Computed values

Q: What does HSEsol give for LaY3Ru4Pb4Si4 [Cm, no. 8]?
A: The calculated electronic band gap is 0.00 eV.

Task: estimate the HSEsol result for Cs2La2Bi2S [I4/mmm].
Answer: calculated electronic band gap 0.00 eV